HgTa2O6 (Fm-3m) by DFT (r2SCAN) → magnetic moment 0.00 μB per atom
LuCuTe2 (P2/m) by r²SCAN+rVV10 → magnetic moment 0.00 μB per atom
Li3EuCu5 (R32) by DFT (r2SCAN) → magnetic moment 0.00 μB per atom
TcGa2Ge (Pmn21) by DFT (r2SCAN) → magnetic moment 0.00 μB per atom
CsICl2 (Pa-3) by r²SCAN+rVV10 → magnetic moment 0.00 μB per atom
LiBaYP2 (I-4m2) by HSEsol → magnetic moment 0.00 μB per atom
Ba2Sn6Te9 (P-31m) by DFT (r2SCAN) → magnetic moment 0.00 μB per atom
AlTeI7 (Pc) by r²SCAN+D4 → magnetic moment 0.00 μB per atom
AuCd (P6/mmm) by DFT (r2SCAN) → magnetic moment 0.00 μB per atom
ScRhGa2 (Cmcm) by DFT (r2SCAN) → magnetic moment 0.00 μB per atom
CaPt3B (P4mm) by DFT (r2SCAN) → magnetic moment 0.00 μB per atom
Al2ReO3(CN)3 (R3) by DFT (PBEsol) → magnetic moment 0.00 μB per atom
SrB2O3F2 (P321) by hybrid DFT (HSE06) → magnetic moment 0.00 μB per atom
defect chalcopyrite ZnIn2Se4 by HSEsol → magnetic moment 0.00 μB per atom
CoNi2Be5 (P4/mmm) by DFT (r2SCAN) → magnetic moment 0.00 μB per atom
CuAc2O4 (I4/mmm) by DFT (r2SCAN) → magnetic moment 0.00 μB per atom